| Compound | Space group | Case | Functional | Result |
|---|---|---|---|---|
| silver tin selenide Ag$_2$SnSe$_3$ | Fdd2, #43 | - | r²SCAN+rVV10 | bulk modulus K 40 GPa |
| intermetallic Sm$_2$Pd$_2$Pb | P4/mbm, #127 | - | r2SCAN meta-GGA | volume-normalized absorption cross section of a small nanosphere in water (400–700 nm) 14 μm²/μm³; volume-normalized absorption cross section of a small nanosphere in water (700–1350 nm) 6.5 μm²/μm³ |
| Sc$_2$V$_2$Ge$_2$C | I4/mmm, #139 | - | r2SCAN meta-GGA | formation enthalpy -0.8 eV per atom |
| CaSn(H$_2$PO$_2$)$_6$ | R$\bar{3}$, #148 | - | r²SCAN+rVV10 | hull distance 63 meV per atom; cohesive energy (E$_{coh}$) 4.14 eV per atom; ρ$_{calc}$ 2.39 g/cm3; ΔH$_f$ (incl. SOC) -1.355 eV per atom |
| WMnP2 | P63/mmc | - | r2SCAN meta-GGA | worst-axis ρ$_{0λ}$ 26.3 ×10⁻¹⁶ Ω m² |
| lanthanum nickel carbide La$_3$NiC$_4$ | C2/m, #12 | - | r2SCAN meta-GGA | real relative permittivity (n² − k²) at 633 nm -4.5; dielectric loss factor ε″ at 633 nm wavelength 9.8 |
| intermetallic FePdAu | I4mm, #107 | - | r2SCAN meta-GGA | density of states at the Fermi energy including spin-orbit interaction 0.74 per eV per atom |
| V$_6$P$_2$N | C2/m, #12 | - | r2SCAN meta-GGA | elastic shear modulus 120 GPa; E-modulus 305 GPa; Poisson ratio (ν) 0.28; ρ$_{calc}$ 5.97 g/cm3; bulk modulus under hydrostatic loading 225 GPa; elastic anisotropy index Aᵁ 0.49 |
| potassium calcium bismuth antimonide K$_2$Ca$_2$BiSb | P4mm, #99 | - | r²SCAN+rVV10 | in-plane (ab) electron effective mass 0.31 m0; electron mass parallel to the c-axis 0.43 m0 |
| HfZr$_2$IrAg$_2$Al$_3$ | Amm2, #38 | - | r2SCAN meta-GGA | N_5d(E$_F$) of Hf in states/(eV·Hf atom) 1.17; N_4d(E$_F$) of Zr in states/(eV·Zr atom) 1.13; N_5d(E$_F$) of Ir in states/(eV·Ir atom) 0.40; N_4d(E$_F$) of Ag in states/(eV·Ag atom) 0.12; N_3p(E$_F$) of Al in states/(eV·Al atom) 0.41 |
| intermetallic La$_2$Ru$_2$Cu | C2/c, #15 | 99Ru nuclear gamma resonance (NGR) spectrum | r2SCAN meta-GGA | Ru isomer shift relative to Ru metal 0.07 mm/s; quadrupolar coupling constant at the Ru nucleus 0.49 mm/s; ruthenium electric field gradient (V$_{zz}$) 6.28 ×10²¹ V/m²; quadrupole asymmetry parameter for ruthenium 0.46 |
| ZnNiTe$_3$O$_8$ | C2, #5 | - | r²SCAN+U | elastic shear modulus 29.9 GPa; E-modulus 76.0 GPa; Poisson ratio (ν) 0.27; ρ$_{calc}$ 5.61 g/cm3; bulk modulus under hydrostatic loading 55.5 GPa; elastic anisotropy index Aᵁ 0.47 |